Simulation summary

According to optB88-vdW//rev-vdW-DF2, the reaction hfac* → CHC(CF3)O* + CF3CO* on Rh(211) (hfac: hexafluoroacetylacetonate) (remark: not checked against measurements) has a ΔE of reaction with adsorbates at infinite separation of 0.09 eV.
According to rev-vdW-DF2, B in place of one Ru atom in the top plane of the Ru(10-11) surface (remark: this method missed its lab check on pure metals) has a substitution energy of B for Ru (B referenced to gas-phase BH3 minus 3/2 H2, Ru to solid Ru) of -0.84 eV and an energy change on moving the impurity to this site from an equivalent site 4.4 Å below the surface of -1.72 eV.
According to r²SCAN ΔSCF on r²SCAN+rVV10 geometries, a surface O atom (bonded to 3 Hf, and to Ru of the adsorbate; 1.6 Å below the adsorbate-free surface's top heavy atom) beside the adsorbed product of the step O-H* + Ru(EtCp)(dmpd) → O-Ru(EtCp)* + Hdmpd (dmpd = 2,4-dimethylpentadienyl) on (-111)-oriented monoclinic HfO2 after surface hydroxylation (2.3 × 10¹⁴ terminal and 2.3 × 10¹⁴ bridging OH groups/cm²) (surface coverage 0.76 nm⁻²) (remark: its lab check passed, but had no case like this; the product may have lower forms) has an O 1s core ionization energy (relative to the vacuum level of the surface with no adsorbate, calibrated using one experimental peak) of 534.99 eV, an E_B(O 1s) − E_B(substrate O 1s) of -0.22 eV, a ΔBE_initial(O 1s) vs. substrate peak of -0.11 eV and a final-state (screening) contribution to the O 1s binding energy shift from the substrate line of -0.11 eV.
At the DD-PBE0 + transition-state theory with r²SCAN prefactors level, an O vacancy in amorphous In-Ga-Zn oxide (In:Ga:Zn = 1:1:4) (156-atom sample no. 4) (remark: a learned potential made the glass; not checked against measurements) shows a log10 D_eff [cm²/s] (T = 100 °C, E_F = CBM, trapping at q = 0) of -31.1, a log10 D_eff [cm²/s] (T = 200 °C, E_F = CBM, trapping at q = 0) of -24.5, a log10 D_eff [cm²/s] (T = 300 °C, E_F = CBM, trapping at q = 0) of -20.3 and a log10 D_eff [cm²/s] (T = 400 °C, E_F = CBM, trapping at q = 0) of -17.3.
According to ωB97M-V//r²SCAN+rVV10, the reaction N-SiHCl2* + NH3 → N-SiHCl(NH2)* + HCl (co-reactant's ligand exchange; following N-H* + SiHCl3 → N-SiHCl2* + HCl; the grafted Si is bonded to one NH of the surface) on (0001) surface of β-Si3N4 covered by 6.0 NH2 and 6.0 NH per nm² (lateral cell area of 1.50 nm²) (remark: not checked against measurements) has an adsorption energy before reaction, E(adsorbed) − E(separated) of -0.37 eV, an E_rxn (separated products vs. separated reactants) of 0.45 eV, an E_rxn at the most stable site found (separated products vs. separated reactants) of 0.39 eV, an E_rxn with the gaseous product still adsorbed, relative to the separated reactants of 0.14 eV and an E_des (product) of 0.31 eV.
At the transition-state theory on r²SCAN+rVV10 level, (cyclopentadienyl)trimethoxohafnium adsorbed on bare tungsten(110) (10 Pa gas pressure, 1.13 nm² cell) shows a common logarithm of the fraction of sites occupied by the intact molecule at equilibrium at 250 °C, disregarding reactions of 0.0.
According to r2SCAN, Mg at the Σ13 (510)[001] symmetric tilt grain boundary in bcc Mo (substituting for Mo 2.2 Å from the boundary plane, one solute atom per 0.76 nm²) (remark: this method missed its lab check) has a segregation energy relative to a substitutional site in bulk Mo (negative = favorable segregation) of -0.20 eV.
At the RPBE//rev-vdW-DF2 level, the TiSi(210) surface reaction SiBr2I* → SiBr2* + I* (Si-terminated slab, cell edges b < c < a) (remark: no saddle, as the path falls straight to the products) shows a ΔE_max of the proposed path vs. adsorbed reactant of 0.08 eV.
At the RPBE on r²SCAN+rVV10 geometries level, one Co atom on free-standing pristine monolayer 1T-ZrS2 (remark: the same calculation in r2SCAN+rVV10 missed its lab check) shows an E_bind at the most favourable binding site, free-atom reference, positive when bound of 3.35 eV and an energy at the top of the pass-through barrier, relative to the atom far from the sheet of -1.37 eV.
At the HSE06 on r²SCAN geometries level, an O atom (bonded to 2 In, 1 Ga and 1 Zn; 2.59 Å from the defect) at interstitial H (charge -1; as H on metal; nearest metals In at 1.9 Å, In at 2.0 Å, Ga at 2.8 Å, Ga at 3.0 Å and In at 3.1 Å) in amorphous 10:1:1 indium-gallium-zinc oxide (remark: such values missed their lab check; a learned potential made the glass; usually not the lowest form at this charge) shows a C_Q(¹⁷O) of 3.56 MHz.
According to LAK on r²SCAN geometries, an O atom (bonded to 3 In and 1 Ga; 3.06 Å from the defect) at an O vacancy holding two H (charge +2; as one H on metal and a hydroxyl; the missing O was bonded to 1 In and 2 Ga; nearest metals Ga at 1.6 Å, In at 2.1 Å, Ga at 2.7 Å, Ga at 3.0 Å and In at 3.2 Å) in amorphous In-Ga oxide (In:Ga = 1:1) (remark: such values missed their lab check; a learned potential made the glass) has a C_Q(¹⁷O) of -3.86 MHz.
At the rev-vdW-DF2 on r²SCAN+rVV10 geometries level, one Pd adatom on freestanding perfect 1H-WSe2 monolayer with the in-plane lattice expanded by 2% biaxially (remark: the same calculation in r2SCAN+rVV10 missed its lab check) shows an E_bind at the most favourable binding site, free-atom reference, positive when bound of 2.10 eV and an energy at the top of the pass-through barrier, relative to the atom far from the sheet of 0.66 eV.
According to rev-vdW-DF2, the reaction SiH3Br* → SiH2Br* + H* on Si-terminated tetragonal WSi2(112) (remark: not checked against measurements) has a ΔE of reaction with adsorbates at infinite separation of -1.18 eV.
According to PBEsol, Lu5Tl3 in P63/mcm (r2SCAN structure) has a ρλ along the a axis at constant λ of 28.5 ×10⁻¹⁶ Ω m², a product of bulk resistivity and electron mean free path for current along c, with constant mean free path of 27.0 ×10⁻¹⁶ Ω m² and a ρλ (constant λ, from direction-averaged σ) of 28.0 ×10⁻¹⁶ Ω m².
According to r2SCAN, tetragonal (P42/nmc) ZrO2 co-doped with 12.5 at.% Y and 6.25 at.% W (cation basis) (fully relaxed, single Zr26Y4W2O64 SQS) (remark: the same calculation in r2SCAN+rVV10 missed its lab check; the tetragonal cell is distorted, and is tetragonal only on average) has an average low-frequency dielectric constant at constant strain of 40.0, an ε_min^S (static, smallest principal value) of 22.9, a second-largest principal static permittivity at constant strain of 43.4 and a greatest principal value of the static relative permittivity tensor at zero strain change of 53.7.
At the LDA on r²SCAN+rVV10 geometries level, a short-circuited Ru(0001)/Hf0.5Zr0.5O2(111)/Ru(0001) capacitor with a polar Pca2_1 film (6 cation planes thick, ordered alloy, hcp Ru strained to fit the film, abrupt single-domain model, polarization counted from cubic fluorite, with W in place of all the outermost cations and 1 O added for each outermost cation at its top interface) (remark: not checked against measurements; such voltages were far off in lab checks, mostly with the wrong sign) shows a top-minus-bottom electron barrier asymmetry at D = 0, expressed as a voltage of -0.25 V.
At the HSE06 on r²SCAN geometries level, the recoil ejection of Si from the surface of bare Si0.5Ge0.5(100), with buckled dimers (p(2×2)) (kick 50° from the outward normal at a random open azimuth to the Si atom, which has 3 Si-Ge bonds to the surface and lies 0.88 Å below the highest atom, 1.22 nm² cell at 0 K) (remark: not checked against measurements) shows an E_removal (neutral Si to infinite separation, unrelaxed) of 6.00 eV.
According to PBE0-D3(BJ)//ωB97X-D3(BJ), the gas-phase dissociative electron attachment e⁻ + MgH(vinyl) → Mg(vinyl) + H⁻ (remark: not checked against measurements) has a thermodynamic energy threshold E_thr at 0 K of 2.19 eV.
According to r2SCAN, Si at the Sn position (Si_Sn) in tetragonal rutile stannic oxide has a r_min(Si–O), charge state q = +1 of 1.79 Å and a displacement of Si from the lattice site in charge state +1 of 0.14 Å.
At the r2SCAN level, an O atom (bonded to 4 Zn; 3.53 Å from the defect) at an O vacancy holding two H (charge +2; as one H on metal and a hydroxyl; the missing O was bonded to 2 In and 2 Zn; nearest metals Zn at 1.9 Å, In at 2.0 Å, In at 2.3 Å, Zn at 3.0 Å and Zn at 3.5 Å) in amorphous In-Zn oxide (In:Zn = 1:2) (remark: such values missed their lab check; a learned potential made the glass) shows a C_Q(¹⁷O) of 0.88 MHz and a η_Q of 0.87.
According to r2SCAN, an In atom (bonded to 6 O; 3.69 Å from the defect) at an O vacancy holding two H (charge +2; as one H on metal and a hydroxyl; the missing O was bonded to 3 In; nearest metals In at 1.8 Å, In at 2.2 Å, In at 2.3 Å, In at 3.7 Å and In at 3.7 Å) in amorphous In-Ga oxide (In:Ga = 3:1) (remark: not checked against measurements; a learned potential made the glass; without the cell's charged background, about 0.2 eV higher per unit of positive charge; with the core hole its sign may differ) has an initial-state contribution to the In 1s binding energy shift from the average over In atoms in the defect-free film of 0.12 eV and a ΔE_B(In 1s, initial state) with respect to the same site in the defect-free cell of 0.25 eV.
According to r2SCAN, a Zn atom (bonded to 4 O; 3.72 Å from the defect) at interstitial H (charge -1; as a hydroxyl; nearest metals Zn at 2.4 Å, Ga at 2.5 Å, Ga at 2.5 Å, In at 2.7 Å and Zn at 3.2 Å) in amorphous InGaZnO4 (remark: such values missed their lab check; a learned potential made the glass; metals trap two of the electrons, and in HSE06 such forms are almost never as stable as charge +1; includes a lasting rearrangement of the glass) has a ⁶⁷Zn quadrupolar coupling constant C_Q of 16.1 MHz and a η_Q of 0.74.
At the HSE06 ΔSCF on r²SCAN+rVV10 geometries level, a C atom (in C2H6Al; bonded to 3 H and Al) of reacted AlMe3 (split into C2H6Al (on Al and O) and CH3 (on Al)) on pristine surface of amorphous Al2O3 (surface coverage 0.90 nm⁻²) (remark: not checked against measurements; one small patch, and a learned potential made the glass; other products may be lower) shows a C 1s photoelectron binding-energy shift ΔE_b, taking C bonded to 3 H and Al in gaseous (CH3)3Al as zero of 0.33 eV.
According to a collision-limit estimate on PBE0-D3(BJ), the gas-phase reaction Se(SH)2 → Se(SH) + SH (remark: not checked against measurements) has an upper-bound log10 k(p→∞) at 200 °C, with k in s⁻¹ of -6.4, an upper-bound log10 k(p→∞) at 300 °C, with k in s⁻¹ of -2.3 and an upper-bound log10 k(p→∞) at 400 °C, with k in s⁻¹ of 0.6.